compound	space group	system	functional	remark	result	lab value
KNa2Sb3Zn3	P-6m2, no. 187	-	r2SCAN meta-GGA	-	calculated band gap 1.03 eV	-
AgPtAsS2	Cmc21	-	HSE06 hybrid DFT	-	calculated band gap 0.71 eV	-
NaMnFeF6	P321	-	r2SCAN+U	-	volume 13.0 Å³ per atom	-
MoAl5BC3	P3m1	-	r2SCAN meta-GGA	-	density 3.92 g/cm³; energy above competing phases 180 meV/atom; cohesive energy 5.38 eV/atom; states at Fermi level 0.06 per eV per atom	-
BaMnNO	P4/nmm, no. 129	compare: mixture	PBE against the same mixture	-	energy in PBE above the mixture of its competing phases 12 meV per atom	-
RbMoCl3	C2/c	-	r2SCAN+U+rVV10	-	largest atomic moment 2.74 μB; magnetisation 0.00 T; lead of parallel spins over the best other order -55 meV per magnetic atom	-
Lu2Rh3Zr	P-3m1, no. 164	-	DFT (PBE)	-	volume 18.7 Å³ per atom	-
Ac2MnNiO6	I4/m, no. 87	-	r2SCAN+U	-	magnetisation 0.48 T; lead of parallel spins over the best other order 42.2 meV per magnetic atom	-
Th3GeO4	R-3m	-	r2SCAN meta-GGA	-	calculated least direct gap 0.46 eV	-
PV2	Pnma, no. 62	-	r2SCAN meta-GGA	-	volume 12.5 Å³ per atom	-
KV2F6	P4/mmm	-	r2SCAN+U	-	largest atomic moment 1.86 μB; magnetisation 0.00 T; lead of parallel spins over the best other order -9 meV per magnetic atom	-
Cs2PtXe2	I-42d, no. 122	-	HSE06 hybrid DFT	-	calculated band gap 1.68 eV	-
Bi3SmZn	Pm-3m, no. 221	-	r2SCAN+rVV10	4f moments left out	net magnetic moment 0.00 μB per atom	-
AsRhZr	F-43m, no. 216	-	HSE06 hybrid DFT	-	calculated least direct gap 1.98 eV	-
CdLiLuO6W	R3, no. 146	-	r2SCAN meta-GGA	-	volume 12.2 Å³ per atom	-
RaS·8H2O	P2	-	r2SCAN+rVV10	-	formation energy -1.17 eV per atom	-
alpha-Fe2O3	R-3c, no. 167	-	r2SCAN+U	-	calculated least direct gap 2.46 eV	smallest direct gap = 2.58 eV (corundum, photoelectrochemical spectral response)
CCeLi8	P4/nmm, no. 129	-	r2SCAN meta-GGA	-	density 1.68 g/cm³; energy above competing phases 29 meV/atom; cohesive energy 2.45 eV/atom; states at Fermi level 0.43 per eV per atom	-
CuHf9Re4	P63/mmc, no. 194	-	r2SCAN meta-GGA	-	net magnetic moment 0.00 μB per atom	-
Fe6H2InNi	Fm-3m, no. 225	-	r2SCAN meta-GGA	-	density 8.05 g/cm³; energy above competing phases 155 meV/atom; cohesive energy 3.87 eV/atom; states at Fermi level 0.64 per eV per atom	-
FrLiMg2Bi2	P-3m1	-	r2SCAN meta-GGA	-	net magnetic moment 0.00 μB per atom	-
BCuFNiO3	Pc, no. 7	-	r2SCAN+U	-	largest altermagnetic splitting 0.14 eV; mean altermagnetic splitting 0.030 eV; lead of the best altermagnetic order over the best other 2.0 meV per magnetic atom	-
Cl7K3	C2/m, no. 12	-	r2SCAN meta-GGA	-	net magnetic moment 0.00 μB per atom	-
AlCa3P3	Pnma, no. 62	-	r2SCAN+rVV10	-	density 2.53 g/cm³; energy above competing phases -30 meV/atom; cohesive energy 4.29 eV/atom	-